DFT results

## AgCo (R-3m, No. 166), neutral antisite Co on the Ag sublattice (Co_Ag), cobalt-rich, 32 atoms/cell
r²SCAN results
remark: doubtful: it includes the strain energy of another functional's geometry
formation energy: 0.60 eV

## fluorite-type CoSi2, neutral N interstitial (N_i), silicon-rich, 24 atoms/cell
PBEsol results
remark: doubtful
formation energy: 1.44 eV